Computed values

| formula | space group | system | theory | remark | isotropic hf interaction constant a of ⁶⁹Ga [MHz] | b(⁶⁹Ga) (axial hf term, A∥ = a + 2b) [MHz] |
|---|---|---|---|---|---|---|
| wurtzite gallium nitride | P6_3mc | nearest-neighbor As(N)–F(i) pair, charge 0, spin 1/2, about Cs symmetry, nucleus: Ga with 3 N at 1.93 to 1.95 Å, 1 F at 2.15 Å and 1 As at 2.40 Å, 2.4 Å from the atom with the most spin | HSE06 hybrid DFT | this charge is never the stable one; the isotropic part lacks core polarization | 33.5 | 22.0 |